Computed values

With DFT-PBEsol, we obtain for In$_{2}$MnAlO$_{6}$ in P-3m1 (superlattice period 2 + 2) a formation energy of -1.97 eV/atom.

Calculations on Mo$_{4}$S$_{4}$Se$_{3}$Te in Pm with GFN1-xTB (tight binding) (remark: doubtful: it relaxed to a cell whose proportions differ from the given one's by over 8%) yield a volume of 18.8 Å³/atom.

Calculations on a 2D form of GeBiSbSe$_{4}$ (two stacked monolayers, same orientation, selenium above deeper-lying selenium) with rev-vdW-DF2 yield a lattice constant a of 4.045 Å, a mean distance to the nearest neighbour of 2.808 Å, a height between the outermost atoms of 23.74 Å and a spacing of the two layers' centres of 13.19 Å.

With PBE+D3(BJ), we obtain for a 2D form of tin disulfide (two monolayers stacked with a 180° twist, sulfur above sulfur) a lattice constant a of 3.659 Å, a mean distance to the nearest neighbour of 2.582 Å, a height between the outermost atoms of 9.584 Å and a spacing of the two layers' centres of 6.613 Å.